Within SevenNet-0 (machine-learned potential), Cd on the Al site (Cd_Al) in Cr2AlB2 MAB phase ((100) biaxial strain ε∥ = +1% (ordered-cell indexing), 1 of 5 sublattice sites) is found to have a substitution energy E_sub of 2.37 eV. Within DFT-PBEsol, EuSrAsI (R3m) is found to have an average volume per atom of 32.6 Å³ per atom. Within DFT (LDA), the (100) surface of LaRhGe3 (I4mm) (8.8 Å film) is found to have a D(E) averaged from about 0.2 eV below to about 0.2 eV above EF of 0.494 states/eV per atom. Within DFT-PBE, cuprous oxide (111) (Pn-3m) (film thickness 5.0 Å) is found to have a conduction band minimum below the vacuum level of 4.47 eV. Experiment gives Cu2O (Pn-3m) an electron affinity of 3.1 eV (approximate value). Within revTPSS, F on the O site (F_O) (2-fold site) in BaPbZr2O6 (Pmm2) (x_F = 16.7%) is found to have a theoretical widest band gap in the vicinity of the Fermi level of 1.942 eV and a theoretical occupied-unoccupied gap of 0.000 eV. Within SCAN, magnesium oxide (001) (film thickness 10.6 Å) is found to have a specific surface energy of 1.12 J/m². In the lab, it shows a surface energy of 1.2 J/m² (rock-salt, (001) face). Within DFT-r2SCAN, the (100) surface of LaCo2Ge2 (I4/mmm) (6.0 Å film) is found to have a mean NN distance of 2.423 angstrom, a film thickness (nucleus to nucleus) of 4.210 angstrom and a shortest nearest-neighbor distance of 2.211 angstrom. A two-dimensional crystal of Cr2SbBr2I (Pmm2) (1-layer) was studied in DFT-r2SCAN, where its net magnetization equals 1.12 μB per atom. Within DFT-PBEsol, Re on the Nb site (Re_Nb) in SbNbTe4 (P2/m) (substitution level 1/4) is found to have a lattice parameter a of 6.222 angstrom, a lattice parameter b of 3.739 angstrom, a lattice constant c of 7.459 angstrom, a mean dopant–neighbour distance over the 6 closest atoms of 2.706 angstrom and a relative change in volume per atom of -1.490 %. Within MACE-MPA-0 (machine-learned potential), the (10-10) surface of Nb2C (P-3m1) (8.1 Å film) is found to have a specific surface energy of 2.71 J/m². MoWSi4 (100) (Cmmm) (film thickness 9.0 Å) was studied in optB86b-vdW, where its workfunction equals 4.47 eV. Within PET-MAD-S 1.6 (machine-learned potential), Hf2CSi (Pmn21) is found to have a bulk modulus B0 of 137 GPa.